Calculated properties

Formula & Symmetry & Case & Functional & Remark & Result \\
\hline
seligmannite (CuPbAsS3) & - & substitutional chlorine impurity at the sulfur site (site 3 of 4), 1-in-12 replacement & BLYP & - & total spin magnetic moment of the cell 0.999 Bohr magnetons; largest atomic spin magnetic moment 0.291 Bohr magnetons \\
Rb2PoBr6 & Fm-3m & - & HSE06 hybrid DFT & - & calculated bandgap 3.4 eV \\
NbMo3S4Se4 & Pmm2 & Sb substituting for Se (next to 3 Mo), 1 in 8 & MS-PBEl & doubtful: it includes the strain energy of another functional's geometry & substitution energy 1.9 eV \\
Hf5Ru4Co & P4/mmm & - & HSE06 hybrid DFT & - & mean density of states in a window of roughly ±0.2 eV centred on E_F 0.242 states/eV per atom \\
V2AlC MAX phase & P63/mmc & Mo substituting for Al, 1 in 8 & DFT (PBEsol) & - & substitution energy 1.3 eV \\
Ni8InSn2 & Immm & neutral In-on-Sn antisite, 33-atom cell & DFT-LDA & - & mean density of states in a window of roughly ±0.4 eV centred on E_F 0.978 states/eV per atom \\
Nb2FeGa3 & P63/mmc & - & DFT (PBEsol) & - & mean density of states in a window of roughly ±0.4 eV centred on E_F 0.683 states/eV per atom; spin polarization near the Fermi level -8.43 %; G_Hill 98.19 GPa; Hill Young's modulus E_H 248.6 GPa; elastic constant C11 295.2 GPa; elastic constant C12 119.2 GPa \\
ZrTi4Mn & C2/m & Ta substituting for Zr, 25% Ta & HISS & - & mean density of states in a window of roughly ±0.4 eV centred on E_F 0.494 states/eV per atom \\
CaMg2Cu4 & - & (100) slab, approximately 13 Å thick, indexed in the unit cell of the ordered structure & MS-B86bl & - & E_vac − E_F 3.8 eV \\
TaW2 & P63/mmc & - & r2SCAN+SOC & - & heat of formation 0.1 eV/atom \\
In5GaP2Sb4 & Cm & - & r2SCAN meta-GGA & - & mean density of states in a window of roughly ±0.4 eV centred on E_F 0.046 states/eV per atom \\
SnI2O6F2 & - & substitutional phosphorus impurity at the oxygen site (site 1 of 3) in a sheet, 1-in-18 replacement & HSE06 hybrid DFT & - & cell length a 5.580 Å; lattice parameter b 6.265 Å; vertical height h between the lowest and highest atoms 3.373 Å; ⟨d_NN⟩ (dopant site, 2-fold coordination) 2.514 Å; areal strain based on area per atom 1.898 % \\